DFT results

compound & space group & system & theory & remark & result \\
\hline
FeZn(101) slab & P4/mmm, no. 123 & 10.5 Å film & DFT (PBEsol) & - & mean distance to the nearest neighbour 2.469 Å; distance between the film's outermost nuclei 8.681 Å; shortest distance between two atoms 2.384 Å \\
CaZnSbH & R-3m & (11-20) surface, 10.8 Å film & hybrid DFT (HSE06) & - & computed smallest direct gap 1.667 eV \\
CuAg$_3$Nb$_4$O$_{12}$ & P1, no. 1 & - & SevenNet-0 (machine-learned potential) & - & formation energy -1.79 eV/atom \\
Rb4SeTe & R-3m & - & TM & - & computed smallest direct gap 1.753 eV \\
Ti$_3$C$_2$Si & P6$_3$/mmc, no. 194 & lanthanum dopant on a titanium site (6-fold site), 16.7% La & DFT (LDA) & - & density of states within about 0.4 eV of the Fermi level 0.282 states/eV per atom \\
Ti5AlPb2 & I4/mcm & - & DFT (PBEsol) & - & lowest optical phonon at the zone centre (negative if imaginary) 63.89 cm⁻¹ \\
ordered Zr$_{0.5}$Ti$_{0.5}$Se$_{1.5}$Te$_{0.5}$ & Pm, no. 6 & neutral tellurium antisite on the selenium site (site 4 of 6), 24-atom cell & HSE12 & - & density of states within about 0.4 eV of the Fermi level 0.146 states/eV per atom \\
MgZn2P2 & P-3m1 & - & LAK & - & mean electron effective mass 0.24 m_e \\
Cr$_2$MoVO$_6$ & R3, no. 146 & neutral vacant chromium site (site 1 of 2), 40-atom cell & hybrid DFT (HSE06) & - & density of states within about 0.4 eV of the Fermi level 0.030 states/eV per atom; spin polarisation near the Fermi level -100 %; net spin moment of the cell 4 μB; largest spin moment on one atom 2.480 μB \\
MgGeNb$_2$O$_8$ & Cm, no. 8 & - & vdW-DF-C09 & - & computed widest gap near the Fermi level 3.070 eV; computed gap between filled and empty levels 3.070 eV \\
Li$_2$CaAg$_2$P$_2$(10$\bar{1}$1) slab & R$\bar{3}$m, no. 166 & 3.6 Å film & hybrid DFT (HSE06) & - & ionization energy 3.20 eV \\
V$_4$AuAsN$_2$(11$\bar{2}$0) slab & P$\bar{6}$m2, no. 187 & 6.0 Å film & DFT (PBEsol) & - & density of states within about 0.2 eV of the Fermi level 0.956 states/eV per atom \\
InSe$_2$ & - & neutral vacant selenium site (next to 3 In) in a sheet, 24-atom cell & HSEsol & - & computed widest gap near the Fermi level 0.335 eV; computed gap between filled and empty levels 0.279 eV; net spin moment of the cell 2 μB; largest spin moment on one atom 0.345 μB \\
AuIn(10$\bar{1}$0) slab & P6$_3$/mmc, no. 194 & 14.9 Å film & DFT (r2SCAN) & doubtful & density of states within about 0.2 eV of the Fermi level 0.374 states/eV per atom \\
RhZnSn & F$\bar{4}$3m, no. 216 & neutral zinc interstitial, 24-atom cell & hybrid DFT (HSE06) & - & density of states within about 0.4 eV of the Fermi level 0.326 states/eV per atom \\
MoSSe & Pmmn, no. 59 & two-dimensional crystal, 1 layer & DFT (LDA) & - & ionization energy 5.97 eV \\